DFT results

1. Bi-doped m-ZrO₂ (P21/c), 12.5 cat% Bi, with 3.12% compensating O vacancies, stress-free, one quasi-random Zr28Bi4O62 cell: r2SCAN+rVV10 (remark: the monoclinic phase is strongly distorted) Bi effective coordination number 5.2, mean bond length of bismuth atoms 2.259 Å, Zr effective coordination number 6.4, mean bond length of zirconium atoms 2.133 Å, O effective coordination number 3.3, mean bond length of oxygen atoms 2.145 Å
2. t-HfO₂:Bi (P42/nmc) with 6.25% Bi on the cation sublattice and 1.56% charge-compensating V_O on the O sublattice, stress-free, one quasi-random Hf30Bi2O63 cell: r2SCAN+rVV10 (remark: the tetragonal cell is distorted, and is tetragonal only on average) Bi effective coordination number 6.5, mean bond length of bismuth atoms 2.334 Å, Hf effective coordination number 6.6, mean bond length of hafnium atoms 2.133 Å, O effective coordination number 3.4, mean bond length of oxygen atoms 2.141 Å
3. polar orthorhombic (Pca21) HfO2 with Bi on 12.5% of the cation sites and compensating vacancies on 3.12% of the O sites, stress-free, one quasi-random Hf28Bi4O62 cell: r2SCAN+rVV10 Bi effective coordination number 5.6, mean bond length of bismuth atoms 2.285 Å, Hf effective coordination number 6.4, mean bond length of hafnium atoms 2.121 Å, O effective coordination number 3.2, mean bond length of oxygen atoms 2.131 Å